Calculated properties

According to transition-state theory on optB88-vdW//r²SCAN+rVV10 (no better than guessing on published processes), the initial uptake of tetraisopropoxohafnium after the inhibitor (dimethylamino)trimethylsilane (100 Pa; a full layer wherever it stays) on clean Cu(111) vs. amorphous SiO2 with 4.1 OH/nm² (precursor partial pressure 10 Pa) (remark: r2SCAN+rVV10 missed its lab check on sticking probabilities; first steps on ideal surfaces, not a film's selectivity; one patch of a glass that a learned potential made; the limits are for a further step that takes 1 s or no time; the slab has a lower form; this approach missed its lab check on selectivity; uptake on Cu(111) may be too high; uptake on SiO2 may be too high) has a lower limit of log10 of the uptake-rate ratio Cu(111)/SiO2 at 250 °C of 11.0 and an upper bound on log10 of the uptake-rate ratio, Cu(111) to SiO2, at 250 °C of 12.1.